La4BiSe3 (Pmmm)
functional: r²SCAN+rVV10
reflectance (450 nm): 25 %
reflectance (550 nm): 24 %
reflectance (633 nm): 20 %
reflectance (650 nm): 19 %

Ba2SrAl2Ge2 (Immm)
functional: DFT (r2SCAN)
reflectance (450 nm): 44 %
reflectance (550 nm): 42 %
reflectance (633 nm): 44 %
reflectance (650 nm): 44 %

NbCuGa2 (P4/mmm)
functional: DFT (r2SCAN)
reflectance (450 nm): 47 %
reflectance (550 nm): 46 %
reflectance (633 nm): 45 %
reflectance (650 nm): 45 %

BaIr2As2 (C2/c, no. 15)
functional: DFT (r2SCAN)
reflectance (450 nm): 41 %
reflectance (550 nm): 41 %
reflectance (633 nm): 45 %
reflectance (650 nm): 46 %